Relaxed structures from a DFT study of an ordered monolayer of the carboxylic acid C11H5F17O2 (R-COOH → RCOO* + H*, R = 1H,1H,2H,2H-perfluorodecyl, H* on a surface anion) on bare MgO(100)

They can include metastable forms, forms that only their symmetry keeps from distorting, and reference structures, such as a clean host or a free molecule. Many lattices were held, and may come from another functional. Learned potentials proposed many of the starting structures, and made any amorphous part.

A slab (22 C, 34 F, 10 H, 18 Mg and 22 O atoms), relaxed in rev-vdW-DF2 with the first 12 atoms held:
106
Lattice="5.9328 0 0 0 8.8991 0 0 0 36" pbc="T T F"
O 1.464 1.476 1
O 4.431 1.476 1
Mg 2.948 2.96 1.04
Mg 5.915 2.96 1.04
O 1.464 4.442 1
O 4.431 4.442 1
Mg 2.948 5.926 1.04
Mg 5.915 5.926 1.04
O 1.464 7.408 1
O 4.431 7.408 1
Mg 2.948 8.892 1.04
Mg 5.915 8.892 1.04
Mg 1.466 1.474 3.134
Mg 4.431 1.474 3.125
Mg 1.467 4.443 3.136
Mg 4.432 4.443 3.14
Mg 1.466 7.408 3.128
Mg 4.429 7.408 3.136
O 2.947 8.892 3.097
O 5.913 8.89 3.097
O 2.947 2.985 3.192
O 5.916 2.986 3.191
O 2.948 5.898 3.191
O 5.913 5.899 3.193
O 1.462 1.418 5.226
O 4.434 1.422 5.174
O 1.467 7.461 5.178
O 4.426 7.466 5.229
Mg 2.947 8.894 5.194
Mg 5.915 8.887 5.193
Mg 2.946 2.788 5.389
Mg 5.92 2.781 5.37
O 1.433 4.344 5.385
O 4.394 4.54 5.381
Mg 2.95 6.099 5.399
Mg 5.909 6.098 5.385
H 4.545 4.341 6.343
H 1.53 4.52 6.355
O 3.234 2.79 7.432
O 5.475 3.03 7.366
O 2.52 5.883 7.404
O 0.271 6.053 7.419
C 4.388 2.687 7.957
C 1.41 6.166 7.979
H 4.656 1 9.2
C 4.497 2.087 9.342
H 1.533 7.807 9.298
C 1.449 6.707 9.392
H 0.657 2.641 9.581
H 3.563 6.271 9.668
H 3.536 2.197 9.861
H 0.484 6.511 9.877
C 5.652 2.678 10.157
C 2.618 6.172 10.224
H 5.444 3.732 10.403
H 2.472 5.104 10.456
F 0.383 0.634 11.172
F 3.118 8.247 11.275
C 5.838 1.905 11.448
C 2.732 6.939 11.528
F 2.107 2.697 11.828
F 4.971 6.31 11.872
F 4.63 1.75 12.087
F 1.514 6.989 12.161
C 0.883 2.603 12.445
C 3.764 6.33 12.521
F 0.41 3.873 12.638
F 3.396 5.032 12.774
F 1.593 0.668 13.604
F 4.488 8.288 13.671
C 1.073 1.906 13.837
C 3.926 7.063 13.896
F 5.928 5.843 14.325
F 5.778 1.776 14.417
F 3.278 2.642 14.385
F 2.693 7.223 14.453
C 2.003 2.656 14.865
C 4.808 6.303 14.941
F 1.581 3.944 14.98
F 4.09 5.243 15.419
F 0.422 7.902 15.768
F 2.391 0.711 16.154
C 5.261 7.188 16.156
C 2.008 2.006 16.298
F 4.272 8.058 16.492
F 0.749 2.046 16.817
F 4.245 2.509 16.968
F 0.289 5.193 17.084
C 2.951 2.683 17.353
F 2.681 4.017 17.41
C 5.617 6.361 17.442
F 1.898 7.093 17.903
F 4.462 6.073 18.107
C 0.636 7.132 18.411
F 0.22 8.431 18.504
F 2.786 0.747 18.775
C 2.778 2.113 18.805
F 1.588 2.543 19.304
F 5.041 1.922 19.561
C 3.878 2.543 19.825
F 4.07 3.881 19.805
F 0.926 5.23 19.843
C 0.697 6.562 19.864
F 5.48 6.802 20.53
F 1.711 7.166 20.527
F 3.474 2.185 21.068

A slab (22 C, 34 F, 10 H, 18 Mg and 22 O atoms), relaxed in rev-vdW-DF2 with the first 12 atoms held:
106
Lattice="5.9328 0 0 0 8.8991 0 0 0 36" pbc="T T F"
O 1.464 1.476 1
O 4.431 1.476 1
Mg 2.948 2.96 1.04
Mg 5.915 2.96 1.04
O 1.464 4.442 1
O 4.431 4.442 1
Mg 2.948 5.926 1.04
Mg 5.915 5.926 1.04
O 1.464 7.408 1
O 4.431 7.408 1
Mg 2.948 8.892 1.04
Mg 5.915 8.892 1.04
Mg 1.465 1.473 3.133
Mg 4.43 1.475 3.125
Mg 1.467 4.444 3.137
Mg 4.432 4.443 3.144
Mg 1.465 7.408 3.127
Mg 4.429 7.409 3.136
O 2.947 8.892 3.098
O 5.913 8.89 3.097
O 2.946 2.985 3.192
O 5.916 2.985 3.191
O 2.948 5.899 3.192
O 5.913 5.9 3.192
O 1.46 1.418 5.225
O 4.434 1.425 5.177
O 1.467 7.461 5.177
O 4.426 7.468 5.23
Mg 2.946 8.895 5.196
Mg 5.914 8.887 5.191
Mg 2.942 2.79 5.384
Mg 5.921 2.782 5.37
O 1.425 4.342 5.381
O 4.387 4.54 5.377
Mg 2.954 6.1 5.392
Mg 5.908 6.099 5.388
H 4.563 4.322 6.335
H 1.554 4.527 6.347
O 3.215 2.747 7.434
O 5.443 3.076 7.363
O 2.51 5.851 7.389
O 0.266 6.074 7.424
C 4.377 2.639 7.935
C 1.41 6.146 7.979
H 5.078 0.965 8.996
C 4.556 1.908 9.251
C 1.472 6.635 9.409
H 1.519 7.741 9.362
H 3.61 6.275 9.632
H 3.578 1.641 9.671
H 0.238 3.289 9.726
H 0.525 6.388 9.907
C 2.676 6.097 10.188
C 5.4 2.707 10.255
H 2.577 5.011 10.346
F 1.322 1.262 10.64
H 4.763 3.407 10.818
C 0.183 1.794 11.235
F 3.091 8.116 11.373
C 2.771 6.78 11.54
F 5.325 0.728 11.589
F 5.043 6.257 11.831
F 1.243 3.688 12.158
F 1.56 6.734 12.187
C 0.609 2.53 12.538
C 3.843 6.166 12.483
F 3.557 4.835 12.654
F 2.815 1.766 12.994
F 5.395 2.871 13.197
C 1.554 1.745 13.519
F 1.131 0.452 13.596
F 4.502 8.061 13.773
C 3.978 6.806 13.905
F 0.058 5.556 14.243
F 2.74 6.897 14.466
F 1.881 3.678 14.859
C 4.878 5.988 14.897
C 1.587 2.351 14.973
F 4.172 4.906 15.333
F 3.859 1.874 15.438
F 0.352 2.206 15.525
F 0.462 7.586 15.776
F 2.343 0.359 16.012
C 2.614 1.692 15.951
C 5.333 6.821 16.145
F 4.319 7.641 16.536
F 0.415 4.803 16.954
C 2.598 2.246 17.427
F 2.979 3.556 17.403
C 5.736 5.944 17.385
F 2.019 6.677 17.816
F 4.787 1.377 17.861
F 1.337 2.162 17.937
F 4.605 5.607 18.067
C 3.545 1.474 18.409
C 0.774 6.677 18.365
F 0.351 7.966 18.538
F 3.048 0.22 18.617
F 1.129 4.705 19.684
C 3.716 2.121 19.824
F 4.311 3.33 19.753
C 0.885 6.032 19.783
F 2.522 2.252 20.444
F 1.912 6.613 20.445
F 5.686 6.219 20.496
F 4.5 1.303 20.567

A slab (22 C, 34 F, 10 H, 18 Mg and 22 O atoms), relaxed in rev-vdW-DF2 with the first 12 atoms held:
106
Lattice="2.9664 8.8991 0 -5.9328 0 0 0 0 36" pbc="T T F"
O -4.468 1.476 1
O -1.502 1.476 1
Mg -2.985 2.96 1.04
Mg -0.018 2.96 1.04
O -1.502 4.442 1
O 1.464 4.442 1
Mg -2.985 5.926 1.04
Mg -0.018 5.926 1.04
O -1.502 7.408 1
O 1.465 7.408 1
Mg -0.018 8.892 1.04
Mg 2.948 8.892 1.04
Mg -4.447 1.505 3.134
Mg -1.524 1.507 3.134
O -2.983 2.962 3.101
O -0.02 2.966 3.105
Mg -1.491 7.402 3.079
Mg 1.457 7.4 3.133
Mg -4.452 4.422 3.16
Mg -1.515 4.422 3.166
O -2.974 5.962 3.213
O -0.028 5.956 3.211
O -2.976 8.851 3.153
O -0.028 8.859 3.188
Mg -0.027 0.139 5.183
O -4.507 1.488 5.186
O -1.467 1.508 5.192
Mg -0.016 2.957 5.214
O -4.464 4.397 5.219
O -1.496 4.409 5.258
O 1.428 7.521 5.315
Mg -2.982 0.173 5.387
Mg -2.976 5.743 5.39
Mg -0.016 5.762 5.39
Mg -2.986 2.934 5.496
O -1.564 7.422 5.552
H 1.627 7.289 6.27
H -1.467 7.428 6.535
O -3.01 0.243 7.42
O 0.24 5.891 7.428
O -3.474 6.268 7.373
O -3.004 2.511 7.524
C 1.376 5.921 7.99
C -2.966 1.358 8.056
C 1.511 5.543 9.442
H -3.807 4.624 9.468
C -2.867 1.266 9.569
H -0.406 4.522 9.67
H -1.673 8.887 9.692
H -2.126 0.489 9.822
H -3.824 6.32 9.947
H -2.53 2.228 9.979
H -4.947 1.711 10.069
C 0.166 5.339 10.14
H -0.447 6.25 10.07
C -4.226 0.886 10.181
C 0.379 5.012 11.604
C -4.055 0.58 11.658
F 1.114 3.844 11.721
F -0.333 8.327 11.803
F -1.598 3.737 11.871
F -3.06 8.181 11.879
F -0.263 1.463 12.179
F -1.74 5.922 12.16
F 1.119 6 12.211
F -3.354 1.587 12.274
C -5.402 0.376 12.424
C -0.954 4.828 12.399
C -5.271 0.191 13.979
C -0.807 4.646 13.952
F -2.807 3.37 14.24
F -0.018 3.556 14.175
F -1.515 8.002 14.206
F 1.631 7.809 14.256
F -1.476 1.099 14.528
F -4.648 1.289 14.491
F -2.939 5.559 14.511
F -0.177 5.743 14.456
C -2.161 4.462 14.732
C -0.696 0.004 14.751
C -1.987 4.288 16.288
C 2.445 8.733 16.309
F -1.208 3.194 16.52
F -2.707 7.64 16.542
F -3.979 3.003 16.595
F 0.453 7.447 16.621
F 0.116 0.93 16.806
F -1.348 5.383 16.787
F -2.665 0.737 16.884
F -4.133 5.192 16.859
C -3.337 4.105 17.074
C 1.097 8.549 17.098
C -3.166 3.935 18.624
C 1.276 8.381 18.648
F -2.41 2.83 18.874
F 2.033 7.276 18.895
F 0.709 2.723 18.967
F -0.786 7.175 18.997
F -2.524 5.02 19.142
F -1.047 0.568 19.161
F 0.666 4.88 19.34
F -3.783 0.432 19.378
C -4.506 3.769 19.419
C -0.06 8.216 19.45
F -4.196 3.553 20.722
F 0.255 7.995 20.749

A slab (18 Mg and 18 O atoms), relaxed in rev-vdW-DF2 with the first 12 atoms held:
36
Lattice="2.9664 8.8991 0 -5.9328 0 0 0 0 36" pbc="T T F"
O -4.468 1.476 1
O -1.502 1.476 1
Mg -2.985 2.96 1.04
Mg -0.018 2.96 1.04
O -1.502 4.442 1
O 1.464 4.442 1
Mg -2.985 5.926 1.04
Mg -0.018 5.926 1.04
O -1.502 7.408 1
O 1.464 7.408 1
Mg -0.018 8.892 1.04
Mg 2.948 8.892 1.04
Mg -4.467 1.477 3.147
Mg -1.502 1.477 3.144
O -2.984 2.959 3.146
O -0.017 2.96 3.146
Mg -1.502 4.442 3.145
Mg 1.466 4.442 3.147
O -2.984 5.926 3.146
O -0.018 5.926 3.146
Mg -1.502 7.409 3.147
Mg 1.465 7.41 3.145
O -0.017 8.892 3.145
O 2.949 8.892 3.146
O -4.465 1.476 5.291
O -1.5 1.477 5.291
Mg -2.986 2.96 5.251
Mg -0.019 2.959 5.252
O -1.504 4.442 5.293
O 1.463 4.445 5.292
Mg -2.987 5.927 5.251
Mg -0.019 5.926 5.253
O -1.5 7.409 5.291
O 1.466 7.412 5.292
Mg -0.017 8.894 5.252
Mg 2.95 8.892 5.252

A slab (22 C, 34 F, 10 H, 21 Mg and 25 O atoms), relaxed in rev-vdW-DF2 with the first 14 atoms held:
112
Lattice="-8.8991 2.9664 0 -2.9664 -5.9328 0 0 0 36" pbc="T T F"
O -4.468 -4.457 1
Mg -8.917 -2.973 1.04
Mg -5.951 -2.973 1.04
Mg -2.985 -2.973 1.04
O -10.401 -1.491 1
O -7.435 -1.491 1
O -4.468 -1.491 1
O -1.502 -1.491 1
Mg -8.917 -0.007 1.04
Mg -5.951 -0.007 1.04
Mg -2.985 -0.007 1.04
Mg -0.018 -0.007 1.04
O -7.435 1.476 1
O -4.468 1.476 1
Mg -4.472 -4.468 3.118
O -3 -2.979 3.135
Mg -10.407 -1.503 3.146
Mg -7.448 -1.505 3.135
Mg -4.465 -1.488 3.146
Mg -1.488 -1.47 3.136
O -8.918 -0.007 3.117
O -5.934 0.001 3.139
Mg -7.432 1.488 3.148
Mg -4.462 1.482 3.118
O -8.909 -2.99 3.167
O -5.953 -2.997 3.186
O -2.984 0.017 3.185
O -0.024 0.007 3.162
Mg -2.916 -2.921 5.194
O -7.469 -1.468 5.205
O -4.465 -1.492 5.232
O -1.463 -1.51 5.21
Mg -6.012 -0.057 5.205
Mg -8.919 -0.009 5.206
O -4.496 -4.362 5.332
O -10.442 -1.463 5.256
O -7.399 1.448 5.265
Mg -9.001 -2.884 5.39
Mg -5.951 -2.845 5.384
Mg -2.98 -0.147 5.427
O -4.444 1.382 5.369
Mg -8.841 2.864 5.411
H -4.293 -4.578 6.285
H -7.581 -4.301 6.326
O -3.474 -5.607 7.409
O -8.421 -3.158 7.389
O -6.194 -2.839 7.443
O -2.726 -0.07 7.481
C -7.36 -2.665 7.918
C -1.607 0.116 8.05
H -7.788 -0.769 8.703
C -7.548 -1.767 9.123
H -5.398 -1.617 9.418
H -2.954 -4.282 9.576
C -1.564 0.146 9.565
H -8.439 -2.091 9.678
H -1.72 -0.883 9.935
H -2.444 0.719 9.9
H -11.291 -2.939 10.018
C -6.317 -1.678 10.022
C -3.229 -5.198 10.124
F -6.001 0.685 10.223
H -6.243 -2.579 10.652
C -6.37 -0.462 10.921
F -7.654 -0.24 11.377
C -3.395 -4.834 11.583
F -4.414 -3.903 11.713
F -1.881 -3.001 11.681
F -4.194 -0.967 11.717
F -9.956 -2.075 11.968
C -5.439 -0.592 12.159
C -2.12 -4.227 12.254
F -0.8 -0.006 12.322
F -7.307 -4.427 12.437
F -5.943 -1.596 12.943
C -5.27 0.694 13.035
F -6.456 1.362 13.097
C -2.215 -4.056 13.813
F -8.802 -0.509 13.97
F -3.437 -3.53 14.108
F -1.399 -1.839 14.105
F -11.003 -2.323 14.391
F -3.864 -0.6 14.475
C -10.028 -0.162 14.456
C -4.81 0.383 14.502
F -5.877 -4.156 14.853
F -7.875 -3.192 14.878
C -7.174 -4.305 15.242
F -5.895 -0.065 15.199
C -9.987 -0.245 16.029
F -8.228 1.372 15.983
F -9.269 -1.346 16.396
F -2.359 -3.335 16.51
F -1.334 -0.922 16.661
C -9.335 1.016 16.695
C -7.223 -4.434 16.804
F -6.336 -2.217 16.968
F -3.921 0.222 17.155
F -5.534 1.747 17.218
F -4.983 -3.914 17.443
C -6.26 -3.451 17.549
F -7.721 0.105 18.196
C -8.9 0.787 18.184
F -10.911 -2.945 18.305
F -9.847 0.045 18.833
C -8.698 2.107 18.999
C -6.572 -3.274 19.071
F -7.744 -2.636 19.266
F -0.985 -0.287 19.296
F -5.585 -2.538 19.632
F -6.62 -4.479 19.685
F -8.063 1.811 20.158

A slab (22 C, 34 F, 10 H, 21 Mg and 25 O atoms), relaxed in rev-vdW-DF2 with the first 14 atoms held:
112
Lattice="-8.8991 2.9664 0 -2.9664 -5.9328 0 0 0 36" pbc="T T F"
O -4.468 -4.457 1
Mg -8.917 -2.973 1.04
Mg -5.951 -2.973 1.04
Mg -2.985 -2.973 1.04
O -10.401 -1.491 1
O -7.435 -1.491 1
O -4.468 -1.491 1
O -1.502 -1.491 1
Mg -8.917 -0.007 1.04
Mg -5.951 -0.007 1.04
Mg -2.985 -0.007 1.04
Mg -0.018 -0.007 1.04
O -7.435 1.476 1
O -4.468 1.476 1
O -8.9 -3.015 3.145
O -2.999 -2.951 3.147
Mg -10.417 -1.474 3.129
Mg -1.507 -1.496 3.136
O -8.913 -0.015 3.109
O -0.014 0.002 3.116
Mg -7.434 1.465 3.139
Mg -4.465 1.464 3.072
Mg -4.455 -4.43 3.178
O -5.963 -2.985 3.204
Mg -7.43 -1.497 3.151
Mg -4.46 -1.491 3.151
O -5.919 -0.005 3.2
O -3.012 0.017 3.201
Mg -8.986 -2.922 5.224
O -10.397 -1.51 5.237
O -7.513 -1.519 5.186
O -1.44 -1.495 5.181
Mg -8.941 -0.005 5.211
Mg -8.898 2.952 5.207
O -4.444 -4.439 5.273
O -4.482 -1.487 5.327
Mg -2.804 -0.017 5.338
O -7.445 1.496 5.254
Mg -5.947 -2.959 5.417
Mg -6.138 -0.033 5.442
Mg -2.895 -3.047 5.477
O -4.512 1.444 5.588
H -4.31 -1.291 6.299
H -4.417 1.434 6.572
O -3.132 -0.449 7.326
O -6.208 -2.685 7.428
O -2.582 -2.62 7.505
O -6.197 -0.424 7.463
C -2.513 -1.421 7.906
C -6.504 -1.559 7.957
H -3.151 -5.514 8.469
H -4.827 -4.937 8.518
H -8.411 -1.433 8.843
C -1.126 0.361 9.041
C -1.671 -1.071 9.126
C -7.376 -1.593 9.204
H -9.781 1.137 9.246
H -7.347 -2.6 9.644
H -6.899 0.458 9.773
H -2.342 -1.172 9.997
F -3.699 -3.513 10.108
F -4.74 -0.966 10.228
C -7.074 -0.518 10.253
C -3.886 -4.858 10.36
F -10.478 -2.51 10.412
H -7.919 -0.418 10.951
F -5.019 -4.97 11.137
C -5.845 -0.884 11.059
C -2.674 -5.316 11.235
F -6.004 -2.124 11.643
F -5.029 1.273 11.58
F -1.665 -3.23 11.757
F -8.9 2.361 11.776
C -5.504 0.14 12.186
C -2.28 -4.294 12.366
F -3.4 -0.907 12.636
F -9.075 -2.32 12.832
F -6.668 0.462 12.839
F -3.419 -3.862 12.976
C -4.483 -0.365 13.268
C -10.202 -1.872 13.468
F -6.374 -4.177 13.58
F -9.216 0.264 13.908
F -5.098 -1.341 13.997
F -10.797 -2.912 14.114
C -3.995 0.741 14.271
C -9.788 -0.798 14.545
F -1.825 -0.148 14.688
F -5.104 1.221 14.915
F -7.651 -1.76 15.003
F -2.021 -3.341 15.182
C -2.962 0.233 15.345
C -8.778 -1.316 15.632
F -4.99 -3.548 15.785
F -3.479 -0.848 15.997
F -7.796 0.834 16.045
F -9.352 -2.355 16.308
C -5.541 -4.622 16.421
C -8.349 -0.235 16.685
F -3.39 -5.567 16.902
F -6.676 -4.222 17.073
F -6.147 -1.098 17.149
F -9.453 0.179 17.374
C -4.527 -5.117 17.509
C -7.301 -0.722 17.742
F -3.459 -3 17.949
F -2.124 -0.208 18.215
C -4.092 -4.029 18.547
F -7.783 -1.754 18.468
F -7.035 0.308 18.58
F -5.157 -3.552 19.231
F -3.24 -4.605 19.428

A slab (22 C, 34 F, 10 H, 21 Mg and 25 O atoms), relaxed in rev-vdW-DF2 with the first 14 atoms held:
112
Lattice="-8.8991 2.9664 0 -2.9664 -5.9328 0 0 0 36" pbc="T T F"
O -4.468 -4.457 1
Mg -8.917 -2.973 1.04
Mg -5.951 -2.973 1.04
Mg -2.985 -2.973 1.04
O -10.401 -1.491 1
O -7.435 -1.491 1
O -4.468 -1.491 1
O -1.502 -1.491 1
Mg -8.917 -0.007 1.04
Mg -5.951 -0.007 1.04
Mg -2.985 -0.007 1.04
Mg -0.018 -0.007 1.04
O -7.435 1.476 1
O -4.468 1.476 1
Mg -4.473 -4.466 3.121
O -2.999 -2.98 3.136
Mg -10.406 -1.501 3.145
Mg -7.448 -1.507 3.134
Mg -4.466 -1.489 3.146
Mg -1.489 -1.471 3.137
O -8.919 -0.007 3.118
O -5.937 -0.001 3.137
Mg -7.431 1.486 3.145
Mg -4.462 1.482 3.121
O -8.91 -2.989 3.166
O -5.953 -2.996 3.184
O -2.983 0.015 3.184
O -0.024 0.006 3.165
Mg -2.92 -2.921 5.199
O -7.472 -1.472 5.209
O -4.466 -1.491 5.232
O -1.464 -1.509 5.215
Mg -6.012 -0.06 5.2
Mg -8.918 -0.008 5.207
O -4.499 -4.361 5.332
O -10.44 -1.463 5.259
O -7.397 1.447 5.262
Mg -9.001 -2.884 5.386
Mg -5.95 -2.846 5.391
Mg -2.983 -0.14 5.422
O -4.44 1.38 5.352
Mg -8.838 2.866 5.397
H -4.279 -4.604 6.283
H -7.612 -4.294 6.305
O -3.495 -5.592 7.386
O -8.405 -3.252 7.383
O -6.195 -2.825 7.451
O -2.734 -0.109 7.497
C -7.359 -2.758 7.951
C -1.592 -0.003 8.035
H -6.131 -0.437 9.137
H -8.456 -1.422 9.187
C -7.573 -2.076 9.282
C -1.41 -0.256 9.517
H -3.273 -4.304 9.574
H -0.62 -1.022 9.618
H -5.456 -1.945 9.777
C -6.352 -1.303 9.78
H -7.87 -2.856 10.004
H -2.336 -0.646 9.958
C -3.923 -4.9 10.232
H -4.796 -4.288 10.511
F -4.915 0.864 10.953
F -10.794 -2.781 11.133
C -6.591 -0.815 11.191
F -7.667 0.059 11.224
C -3.127 -5.221 11.483
F -2.316 -2.997 11.604
C -5.383 -0.08 11.839
F -6.898 -1.887 12.007
F -4.381 -0.995 12.023
F -0.814 -0.24 12.234
C -2.874 -3.979 12.39
F -4.097 -3.54 12.817
F -6.169 1.887 12.92
F -9.549 -1.262 13.17
C -5.71 0.634 13.201
F -3.395 1.122 13.445
C -10.831 -1.229 13.631
F -6.688 -0.059 13.847
F -1.87 -1.867 14.139
F -11.126 -2.426 14.219
C -4.492 0.757 14.171
C -2.057 -3.082 14.734
F -4.272 -0.463 14.744
F -7.513 -2.875 14.777
C -7.672 -4.118 15.312
F -3.316 -3.142 15.257
F -8.677 -0.319 15.446
F -5.978 1.701 15.795
C -9.946 -0.251 15.93
F -5.443 -4.632 16.013
F -0.573 -0.917 16.343
C -6.67 -4.295 16.51
F -10.234 -1.411 16.593
F -5.881 -2.041 16.665
C -1.093 -2.024 16.952
F -2.388 -1.769 17.301
F -4.152 0.622 17.305
C -6.512 -3.01 17.387
F -7.76 -2.576 17.739
F -7.91 0.296 17.951
C -9.18 0.687 18.267
F -4.458 -3.682 18.431
F -11.285 -3.027 18.645
C -5.69 -3.195 18.703
F -9.788 -0.301 18.986
C -9.053 1.928 19.212
F -5.555 -1.986 19.296
F -1.373 -0.548 19.531
F -6.313 -4.027 19.565
F -8.436 1.535 20.351

A slab (11 C, 17 F, 5 H, 12 Mg and 14 O atoms), relaxed in rev-vdW-DF2 with the first 8 atoms held:
59
Lattice="5.9328 0 0 0 5.9328 0 0 0 36" pbc="T T F"
O 1.464 1.476 1
O 4.431 1.476 1
Mg 2.948 2.96 1.04
Mg 5.915 2.96 1.04
O 1.464 4.442 1
O 4.431 4.442 1
Mg 2.948 5.926 1.04
Mg 5.915 5.926 1.04
Mg 1.463 1.458 3.134
O 2.959 2.972 3.137
O 5.904 2.974 3.148
Mg 4.431 4.458 3.09
Mg 4.434 1.46 3.163
Mg 1.466 4.458 3.165
O 2.959 5.914 3.167
O 5.905 5.912 3.168
O 1.468 1.495 5.24
O 4.425 1.501 5.233
Mg 0.034 2.907 5.227
Mg 2.905 2.91 5.202
O 1.484 4.421 5.26
Mg 0.052 0.037 5.419
Mg 2.883 0.065 5.398
O 4.459 4.347 5.392
H 4.259 4.622 6.344
O 3.461 5.687 7.412
O 5.682 0.102 7.463
C 4.515 0.297 7.917
H 0.075 2.539 8.643
H 3.512 1.927 8.849
C 4.323 1.221 9.101
C 5.611 1.951 9.487
H 0.455 1.224 9.767
H 3.945 0.615 9.942
F 1.301 4.306 10.184
F 4.528 3.929 10.263
C 5.379 2.898 10.645
C 0.763 3.543 11.191
F 1.634 2.522 11.47
F 4.762 2.239 11.684
F 2.507 5.837 12.083
F 5.716 5.479 12.168
C 0.614 4.434 12.475
C 1.961 5.026 13.038
F 2.818 3.995 13.286
F 0.042 3.686 13.459
F 3.639 1.393 14.001
F 0.922 0.945 14.143
C 1.796 5.852 14.37
C 3.136 0.527 14.925
F 4.033 5.447 15.119
F 1.277 5.031 15.327
F 4.862 2.79 15.967
F 2.107 2.329 16.121
C 2.989 1.3 16.281
C 4.319 1.913 16.836
F 5.223 0.945 17.108
F 2.517 0.453 17.241
F 4.03 2.569 17.985

A slab (11 C, 17 F, 5 H, 12 Mg and 14 O atoms), relaxed in rev-vdW-DF2 with the first 8 atoms held:
59
Lattice="2.9664 5.9328 0 -5.9328 0 0 0 0 36" pbc="T T F"
O -4.468 1.476 1
O -1.502 1.476 1
Mg -2.985 2.96 1.04
Mg -0.018 2.96 1.04
O -1.502 4.442 1
O 1.464 4.442 1
Mg -0.018 5.926 1.04
Mg 2.948 5.926 1.04
Mg -4.469 1.487 3.15
Mg -1.502 1.501 3.144
Mg -1.5 4.427 3.097
O -2.971 5.91 3.144
O -0.031 5.916 3.14
O -2.978 2.974 3.168
O -0.026 2.972 3.164
Mg 1.464 4.428 3.161
Mg -0.083 0.039 5.22
Mg -2.929 0.058 5.211
O -1.496 1.488 5.215
O -4.471 1.429 5.256
O 1.446 4.466 5.262
Mg -3.057 2.907 5.423
Mg 0.056 2.885 5.398
O -1.529 4.544 5.37
H -1.328 4.281 6.317
O -0.503 3.217 7.407
O -2.73 2.872 7.468
C -1.577 2.803 7.986
H -0.913 1.212 9.216
C -1.433 2.177 9.359
F -1.22 5.235 9.722
H -2.429 1.961 9.763
H 0.39 3.24 9.906
C -0.593 3 10.34
C -1.259 4.302 10.747
F -2.594 4.11 11.046
H -0.429 2.411 11.254
F -3.949 1.3 11.562
F 0.753 5.092 11.713
C -0.576 4.924 12.007
C -4.097 0.354 12.543
F -5.428 0.209 12.807
F -0.691 4.001 13.017
F -2.059 1.097 13.525
F -3.863 3.184 13.473
C -3.371 0.884 13.839
C -3.958 2.216 14.429
F 0.66 2.009 14.734
F -0.486 5.862 14.81
F 2.348 5.06 15.303
F -1.905 2.873 15.482
C -3.238 2.73 15.732
C -3.779 4.103 16.257
F 0.82 3.988 16.516
F -3.406 1.801 16.72
F -1.781 4.823 17.397
C -3.106 4.634 17.566
F 2.257 5.824 17.873
F -3.303 3.784 18.597

A slab (12 Mg and 12 O atoms), relaxed in rev-vdW-DF2 with the first 8 atoms held:
24
Lattice="2.9664 5.9328 0 -5.9328 0 0 0 0 36" pbc="T T F"
O -4.468 1.476 1
O -1.502 1.476 1
Mg -2.985 2.96 1.04
Mg -0.018 2.96 1.04
O -1.502 4.442 1
O 1.464 4.442 1
Mg -0.018 5.926 1.04
Mg 2.948 5.926 1.04
Mg -4.468 1.476 3.144
Mg -1.502 1.475 3.148
O -2.983 2.96 3.146
O -0.018 2.96 3.147
Mg -1.503 4.444 3.146
Mg 1.466 4.444 3.147
O -0.017 5.927 3.147
O 2.948 5.926 3.145
O -4.466 1.476 5.291
O -1.499 1.477 5.292
Mg -2.983 2.958 5.252
Mg -0.018 2.96 5.252
O -1.501 4.445 5.292
O 1.467 4.443 5.291
Mg -0.019 5.925 5.253
Mg 2.948 5.927 5.253

A slab (11 C, 17 F, 5 H, 12 Mg and 14 O atoms), relaxed in rev-vdW-DF2 with the first 8 atoms held:
59
Lattice="5.9328 0 0 0 5.9328 0 0 0 36" pbc="T T F"
O 1.464 1.476 1
O 4.431 1.476 1
Mg 2.948 2.96 1.04
Mg 5.915 2.96 1.04
O 1.464 4.442 1
O 4.431 4.442 1
Mg 2.948 5.926 1.04
Mg 5.915 5.926 1.04
Mg 1.482 1.47 3.134
O 5.901 2.97 3.137
Mg 4.418 4.445 3.091
Mg 4.418 1.472 3.163
O 2.961 2.969 3.167
Mg 1.481 4.447 3.163
O 2.963 5.916 3.165
O 5.9 5.915 3.15
Mg 0.035 0.046 5.242
O 1.449 1.479 5.239
Mg 0.032 2.914 5.201
O 1.446 4.432 5.229
O 4.451 1.495 5.259
Mg 2.905 0.065 5.437
Mg 2.883 2.889 5.367
O 4.529 4.477 5.401
H 4.25 4.254 6.354
O 3.224 3.471 7.387
O 2.743 5.665 7.494
C 2.536 4.464 7.837
H 0.526 3.94 8.009
C 1.347 4.157 8.723
F 5.587 1.635 9.053
H 2.099 2.158 9.164
H 1.05 5.064 9.261
C 1.534 2.963 9.663
C 0.187 2.401 10.077
F 5.209 3.415 10.322
H 2.095 3.27 10.56
F 4.333 0.11 10.896
F 1.156 0.517 11.148
C 0.257 1.534 11.371
C 4.842 0.91 11.878
F 3.961 1.929 12.116
F 0.756 2.333 12.363
F 3.061 4.622 12.779
F 5.824 4.956 12.962
C 4.974 0.064 13.2
C 3.616 5.416 13.742
F 2.772 0.525 14
F 5.508 0.859 14.173
F 1.851 3.167 14.694
F 4.579 3.504 14.812
C 3.756 4.565 15.059
C 2.402 4.004 15.617
F 1.539 5.036 15.853
F 4.317 5.343 16.031
F 3.359 2.146 16.821
C 2.522 3.198 16.954
F 1.292 2.732 17.274
F 2.96 3.985 17.961
